Calculated properties

In2O3-SiO2 glass (molar ratio 81.8:18.2) / r²SCAN+rVV10 (remark: a learned potential made the glass) / volumetric mass density 6.469 g/cm^3 / Young modulus 102.355 GPa / mean number of nearest neighbours around a cation 5.446 / average bond distance 2.120 Å / formation energy relative to the pure elements -1.914 eV atom⁻¹
Te64Se19As17 glass / r²SCAN+rVV10 (remark: a learned potential made the glass; this method failed its lab check; its conductivities tend to be low) / Allen–Feldman thermal conductivity κAF at T = 600 K 0.134 W/m-K
Si0.65H0.35 glass (1.953 g/cm3) / r²SCAN+rVV10 (remark: a learned potential made the glass; the alloy has partly unmixed) / p 2.2 GPa
Si0.52C0.23H0.25 glass (2.187 g/cm3) / r²SCAN+rVV10 (remark: a learned potential made the glass; this method failed its lab check; its conductivities tend to be low) / Allen–Feldman thermal conductivity κAF at T = 600 K 0.762 W/m-K
SiO2-P2O5 glass (molar ratio 90.7:9.3) / r²SCAN+rVV10 (remark: a learned potential made the glass) / dielectric constant (electronic part) 2.19 / zero-frequency dielectric constant 4.11
Se50Si39Te11 glass / r²SCAN+rVV10 (remark: a learned potential made the glass; its conductivities tend to be high) / Cahill-Watson-Pohl minimum thermal conductivity at T = 300 K 0.31 W/m-K / high-T Cahill-Watson-Pohl minimum thermal conductivity 0.31 W/m-K / longitudinal wave velocity 2.59 km/s / transverse elastic wave velocity 1.48 km/s
S36Sb35As29 glass / r²SCAN+rVV10 (remark: a learned potential made the glass; this method failed its lab check; its conductivities tend to be low) / Allen–Feldman thermal conductivity κAF at T = 100 K 0.145 W/m-K / Allen–Feldman thermal conductivity κAF at T = 150 K 0.157 W/m-K / Allen–Feldman thermal conductivity κAF at T = 200 K 0.162 W/m-K / Allen–Feldman thermal conductivity κAF at T = 250 K 0.165 W/m-K / Allen–Feldman thermal conductivity κAF at T = 400 K 0.169 W/m-K / Allen–Feldman thermal conductivity κAF at T = 500 K 0.170 W/m-K
SiO2-La2O3-HfO2 glass (molar ratio 45.1:22:32.9) / r²SCAN+rVV10 (remark: a learned potential made the glass) / density d 5.76 g/cm^3
Ge47Te31Si13Sb9 glass / r²SCAN+rVV10 (remark: a learned potential made the glass; this method failed its lab check; its conductivities tend to be low) / κAF(300 K) 0.175 W/m-K / coefficient of thermal diffusivity at 300 K 0.128 mm²/s
Ta2O5-TiO2 glass (molar ratio 66.7:33.3) / r²SCAN+rVV10 (remark: a learned potential made the glass) / average BEC of O -2.54 e / average BEC of Ta 6.33 e / average BEC of Ti 5.12 e
Se49Ge45As6 glass / r²SCAN+rVV10 (remark: a learned potential made the glass) / dielectric constant (electronic part) 11.1 / zero-frequency dielectric constant 18.7
amorphous Al75Mg19La6 oxide / r²SCAN+rVV10 (remark: a learned potential made the glass) / harmonic heat capacity at 500 K 0.912 J g⁻¹ K⁻¹ / harmonic heat capacity at 600 K 0.957 J g⁻¹ K⁻¹